First-principles data

lead dioxide(100) slab (No. 62), 16.3 Å thick film by HSEsol+SOC => calculated direct gap Eg,dir 0.842 eV
Ga₂₃GeSe₁₂S₁₂ (No. 157) by r²SCAN+D3(BJ) => lattice parameter along the a axis 6.372 Å, c 31.60 Å